Computed values

formula	system	method	remark	quadrupole coupling C_Q of ¹⁷O [MHz]
a-InGaZnO4	O atom (bonded to 1 In and 3 Zn; 3.81 Å from the defect) at an O vacancy (charge +2; the missing O was bonded to 1 Ga and 2 Zn; nearest metals Zn at 1.9 Å, Ga at 2.1 Å, Zn at 2.6 Å, Zn at 2.8 Å and Zn at 3.3 Å)	LAK on r2SCAN geometries	such values missed their lab check; a learned potential made the glass	3.35